compound, symmetry, theory, energy of mixing from Hg3SSe2 and Hg3STe2 in the Cc structure [meV/atom]
Hg6S2TeSe3, P1, r2SCAN+D3(BJ)-ATM, 3.364
Hg6S2Te3Se, P1, HSE06, 3.370